Calculated properties

r²SCAN on HSE06 geometries run on ordered Hf₀.₅Zr₀.₅O₂ (No. 7), defect pair of a C dopant on an O site and a Sc dopant on a Hf site (C(O)–Sc(Hf)), polar orthorhombic phase, Hf and Zr in alternate (001) planes, charge +2, spin 1/2, on the O site with 1 Hf and 2 Zr at a mean 2.11 Å, about C1 symmetry, nucleus: Zr with 7 O at 2.09 to 2.26 Å, 3.21 Å from the atom with the most spin (remark: the isotropic part is numerically unsure by about 3 MHz; the isotropic part lacks core polarization; in a test radical the isotropic part was over 25% off the all-electron value) finished: isotropic ⁹¹Zr HFCC = -15.2 MHz
PBEsol on HSE06 geometries run on baddeleyite (ZrO₂), defect pair of a F dopant on an O site and a N dopant on an O site (F(O)–N(O)), charge -1, spin 1/2, on the O site with 4 Zr at a mean 2.21 Å and the O site with 3 Zr at a mean 2.09 Å, about C1 symmetry, nucleus: Zr with 7 O at 2.08 to 2.26 Å, 3.24 Å from the atom with the most spin (remark: hardly checked against measurements for such a metal; much of the isotropic part may be the PAW potential's error; the isotropic part is numerically unsure by about 3 MHz; the orbital term is left out, and may be large; the isotropic part lacks core polarization) finished: isotropic ⁹¹Zr HFCC = 23.7 MHz